Simulation summary

orthorhombic BaCuGa(211) (#62) was studied in r2SCAN meta-GGA, where its surface energy equals 0.61 J/m². orthorhombic Sc2Si3 (#63) was studied in r2SCAN meta-GGA, where its net moment equals 0.00 μB per atom. orthorhombic CuZnBeSi4BN8 (#31) was studied in HSE06 hybrid DFT, where its energy of formation equals -0.92 eV per atom. Within r2SCAN meta-GGA, rhombohedral Ga3O3N (#166) is found to have a density of 6.25 g/cm³, an energy above competing phases of 46 meV/atom and a cohesive energy of 4.71 eV/atom. As substituting for Se in tetragonal MgBeSe2 (#122) was studied in r2SCAN, against HSE06's band edges, where its defect's donor level, below the conduction-band bottom equals 2.86 eV, its defect's acceptor level, above the valence-band top equals 1.42 eV, its defect's deepest level, from the nearer band edge equals 1.42 eV, its peak energy of the acceptor's emission equals 1.79 eV and its defect's classical barrier to capture equals 1.82 eV. paraelectric SbSI (Pnma) was studied in r2SCAN+rVV10, where its bulk modulus equals 21 GPa. cubic CePt3 (#221) was studied in r2SCAN meta-GGA, where its volume equals 17.8 Å³ per atom. Within DD-RSH-CAM with spin-orbit coupling, orthorhombic LiTlZn2O4 (#31) is found to have a calculated band gap of 2.92 eV. rhombohedral InAlO2(0001) (#166) was studied in r2SCAN+rVV10, where its surface energy equals 0.79 J/m². Within r2SCAN meta-GGA, the H interstitial in cubic Ti4Os7IrSi4 (#215) is found to have a binding energy of one added H atom of -1.18 eV, a volume that one added H atom takes up of 4.9 Å³ and a change of the cell's net moment with one H atom added of -1.19 μB. Experiment gives Si (Fd-3m) a shear modulus of 68.1 GPa (treated as isotropic solid). Experiment gives Si (phase not stated) a Young's modulus of 164 GPa (polycrystal, indentation modulus, as-grown fluidized-bed granules, nanoindentation). T12-elemental silicon was studied in r2SCAN meta-GGA, where its shear modulus equals 56 GPa and its Young's modulus equals 140 GPa. Within r2SCAN meta-GGA, the (101) surface of Ba5Sn2O9 (C2) is found to have an ionization potential of 2.72 eV. Within r2SCAN+rVV10, LiTlAgInSe4 (I-4) is found to have a bulk modulus of 41 GPa. Within r2SCAN+rVV10, triclinic CaU2O2Cl10 (#2) is found to have a volume of 26.3 Å³ per atom. trigonal Ba13Au14Bi14(0001) (#164) was studied in r2SCAN meta-GGA, where its work function equals 5.24 eV. Ta8Pt2C7 (R-3m) was studied in r2SCAN meta-GGA, where its net moment equals 0.00 μB per atom. The (100) surface of TiVSb4 (P2/m) was studied in r2SCAN meta-GGA, where its work function equals 4.70 eV. Sr8HfIr4Ta3O24 (P-1) was studied in r2SCAN meta-GGA, where its volume equals 12.7 Å³ per atom. Within r2SCAN+U, orthorhombic CdV2O4(OH)2 (#62) is found to have a bulk modulus of 86 GPa. MoSn15Ge16Si32 (P-4) was studied in r2SCAN meta-GGA, where its largest atomic moment equals 1.27 μB, its magnetisation equals 0.00 T and its lead of parallel spins over the best other order equals -4 meV per magnetic atom. orthorhombic BaO3 (#41) was studied in r2SCAN meta-GGA, where its shear modulus equals 18 GPa and its Young's modulus equals 49 GPa. Within r2SCAN meta-GGA, cubic ZrTaCo4 (#216) is found to have a largest atomic moment of 1.44 μB, a magnetisation of 0.72 T, a size of the spin polarisation at Fermi level of 45 % and a lead of parallel spins over the best other order of 28 meV per magnetic atom. monoclinic In4Nb7Mo5O24 (#8) was studied in r2SCAN meta-GGA, where its bulk modulus equals 48 GPa. Within HSE06 hybrid DFT, Li4TaSb11O32 (Fmmm) is found to have a net moment of 0.00 μB per atom. Within DD-r2SCANH with spin-orbit coupling, cubic MgCd3Te4 (#215) is found to have an excess of the least direct gap over the band gap by DD-r2SCANH of 0.00 eV. orthorhombic thallium(III) oxychloride (#59) was studied in optB86b-vdW, where its density equals 6.61 g/cm³. Within r2SCAN+rVV10, orthorhombic zinc selenate (#62) is found to have a mean electron mass of 0.44 electron masses. Within r2SCAN+rVV10, CsBa3I6 (P21/m) is found to have a largest atomic moment of 0.10 μB and a magnetisation of 0.00 T. monoclinic BiNbO5 (#14) was studied in r2SCAN meta-GGA, where its net moment equals 0.00 μB per atom. Within revTPSS, Cu17ZnP9 (I-4m2) is found to have a net moment of 0.00 μB per atom. Within HSE06 hybrid DFT, tetragonal ThB2O5 (#122) is found to have an energy of formation of -3.02 eV per atom. Within r2SCAN+rVV10, orthorhombic lithium indate (#62) is found to have a shear modulus of 63 GPa and a Young's modulus of 163 GPa.